{"compound": "slab of GaN(0001) passivated with NH2 on ¾ of its uppermost Ga atoms and NH3 on the remaining ¼, at an added HCl coverage of 7.6 per nm²", "system": "1.05 nm² cell", "method": "r2SCAN+rVV10", "remark": "a rebuilt layer, which a real surface needn't reach; the polar slab has an unscreened field", "mean Bader charge of lifted surface N bonded to 2 H from the added atoms, before modification [e]": -1.31, "mean Bader charge of lifted surface N bonded to 2 H from the added atoms, after modification [e]": -1.11}
{"compound": "clean Mo(211) surface after uptake of 8.3 S atoms/nm²", "system": "0.97 nm² cell", "method": "r2SCAN+rVV10", "remark": "a rebuilt layer, which a real surface needn't reach; r2SCAN+rVV10's magnetism here may be an artefact", "mean Bader charge before modification of surface Mo bonded to 2 S of the added atoms [e]": -0.04, "mean net atomic charge (Bader) after modification, surface Mo with 2 added S neighbours [e]": 0.36, "average initial length of the Mo–Mo back bonds left unbroken by the modification, for surface Mo atoms that bond to 2 added S [Å]": 2.685, "post-modification average Mo–Mo back-bond distance (unbroken bonds) at surface Mo sites with 2 added S [Å]": 2.730}
{"compound": "4H-SiC(0001), with one H on each top Si atom, after replacing 9.2 H per nm² by I", "system": "0.98 nm² cell", "method": "r2SCAN+rVV10", "remark": "a rebuilt layer, which a real surface needn't reach; on the hexagonally stacked one of this polytype's two terraces", "mean Bader charge before modification of surface Si bonded to 1 I of the added atoms [e]": 2.87, "mean net atomic charge (Bader) after modification, surface Si with 1 added I neighbours [e]": 2.63, "d_bb(Si–C), mean over intact back bonds, before modification, surface Si bonded to 1 added I [Å]": 1.879, "mean Si–C back-bond length after modification, intact back bonds of surface Si bonded to 1 added I [Å]": 1.863}